Computed values

Calculations on a Mg–Zn defect pair (MgAl–ZnAl) in aluminum nitride (charge +1, spin 3/2, about C1 symmetry, nucleus: N with 3 Al at 1.88 to 1.92 Å and 1 Zn at 2.02 Å, 6.11 Å from the atom with the most spin) with hybrid DFT (HSE06) (remark: the ground state is unsure) yield a principal ¹⁴N hyperfine value (smallest in size) of -1.78 MHz, a principal ¹⁴N hyperfine value (middle in size) of -2.61 MHz, a principal ¹⁴N hyperfine value (largest in size) of 17.7 MHz and a core-polarization part of the isotropic ¹⁴N hyperfine coupling of -7.00 MHz.